We ran vdW-DF-cx on a neutral mercury antisite on the zinc site (site 4 of 4) in HgZn<sub>2</sub>SeTe<sub>2</sub> (space group P3m1, trigonal) (supercell size: 36 atoms, reference: pure elements) (remark: doubtful: it includes the strain energy of another functional's geometry) and found that its formation enthalpy is 0.42 eV.

When a neutral Co-on-B antisite (9-fold site) in Co4B3 (space group C2/c) (42-atom cell, B-rich) is calculated with r2SCAN+rVV10 (remark: doubtful: it includes the strain energy of another functional's geometry), the formation enthalpy is 3.44 eV.

When the (001) face of VSiO<sub>3</sub> (space group C2/c, monoclinic) (9.9 Å thin film) is calculated with DFT-HSE06 (remark: not the ground state), the maximum spin magnetic moment on a single atom is 2.407 Bohr magnetons.

We ran r2SCAN+SOC on a neutral He interstitial in Cr2Ru (space group Fd-3m) (24-atom cell, Ru-rich) (remark: doubtful: it includes the strain energy of another functional's geometry) and found that its formation enthalpy is 5.21 eV.

When U<sub>2</sub>Ni<sub>2</sub>Sn intermetallic (space group P4/mbm, tetragonal) is calculated with PBEsol+SOC, the net magnetic moment μ is 0.28 Bohr magnetons per atom.

We ran DFT-r2SCAN on Sc<sub>8</sub>MnFeCu<sub>6</sub> intermetallic (space group Fmmm, orthorhombic) and found that its average distance from Mn to its 8 nearest neighbors is 2.848 angstrom.

When zirconium platinum silicide (ZrPt<sub>7</sub>Si<sub>2</sub>) (space group I4/mmm, tetragonal) is calculated with DFT-r2SCAN, the electronic density of states near the Fermi level (within about 0.2 eV) is 0.209 states/eV per atom.

We ran DFT-HSE06 on the (010) face of potassium nitrite (KNO<sub>2</sub>) (space group P2<sub>1</sub>/c, monoclinic) (14.3 Å thin film) and found that its average nearest-neighbor distance is 1.619 angstrom, its z<sub>max</sub> − z<sub>min</sub> of the slab's atomic positions is 12.67 angstrom and its minimum interatomic distance is 1.238 angstrom.

We ran DFT-HSE06 on tin-site chromium in cassiterite (tin dioxide) (substitution level 1/8) (remark: doubtful) and found that its calculated largest energy gap near the Fermi level is 2.248 eV. Experiment gives undoped SnO2 (P42/mnm) a band gap of 3.6 eV (bulk).

We ran DFT-r2SCAN on tin-site cobalt in LiNbO3-type zinc metastannate (substitution level 1/8) and found that its ΔE<sub>sub</sub> is 3.81 eV.

We ran MACE-MPA-0 (machine-learned potential) on NbRh3In2 (space group P4/mmm) and found that its volume per atom is 16.7 Å^3/atom.

When InGa<sub>4</sub>Bi intermetallic (space group P6/mmm, hexagonal) is calculated with DFT-HSE06 (remark: doubtful), the electronic density of states near the Fermi level (within about 0.2 eV) is 0.293 states/eV per atom.

When Sb substituting for Pt in L12 Fe3Pt (space group Pm-3m) (1 in 8) is calculated with BEEF-vdW, the electronic density of states near the Fermi level (within about 0.4 eV) is 1.075 states/eV per atom, the degree of spin polarisation around E<sub>F</sub> is -42.84 % and the maximum spin magnetic moment on a single atom is 2.602 Bohr magnetons.

When SrAl<sub>2</sub>Ge<sub>2</sub>O<sub>8</sub> (space group P-3, trigonal) is calculated with vdW-DF3-opt1 (remark: doubtful), the harmonic average of the effective mass of holes over crystal directions is 5.692 m_e.

When elpasolite Rb<sub>2</sub>NaCuF<sub>6</sub> is calculated with DFT-HSE06, the calculated electronic band gap is 3.60 eV.

When the (110) face of zirconium cobalt silicide (Zr<sub>2</sub>Co<sub>3</sub>Si<sub>4</sub>) (space group Cmce, orthorhombic) (4.8 Å thin film) is calculated with DFT-r2SCAN, the electronic density of states near the Fermi level (within about 0.2 eV) is 0.711 states/eV per atom.